Computed values

According to optB86b-vdW, tetragonal Be1 C1 N2 [I-4m2, tetragonal] ((001) in-plane biaxial strain of +4.5%, no out-of-plane cell relaxation) has a computed minimum direct energy gap of 4.212 eV. At the DD-RSH-CAM level, monoclinic K1 La1 Rb1 Te4 Y1 [P2/m, monoclinic] shows a computed minimum direct energy gap of 2.510 eV. At the evGW0@r2SCAN level, monoclinic H1 Na1 S1 [P21/m, monoclinic] shows a computed minimum direct energy gap of 6.030 eV. According to hybrid DFT (HSE06), Mg2ZnSTe2 [Imm2] has a computed minimum direct energy gap of 2.498 eV and a directional harmonic mean hole mass ⟨1/mh*⟩⁻¹ of 0.424 mₑ. According to hybrid DFT (HSE06), rhombohedral Ge3 Hf3 N8 [R-3m, rhombohedral] ((11-20) in-plane biaxial strain of +3%, no out-of-plane cell relaxation) has a computed minimum direct energy gap of 2.427 eV. At the hybrid DFT (HSE06) level, trigonal C1 F2 In2 [P-3m1, trigonal] shows a computed minimum direct energy gap of 0.482 eV. At the r2SCAN0 level, BaAsH [R3m] (on the lattice of BaPH) shows a computed minimum direct energy gap of 2.611 eV. According to hybrid DFT (HSE06), cubic H6 Na1 Ru1 Y1 [F-43m, cubic] has a computed minimum direct energy gap of 3.998 eV.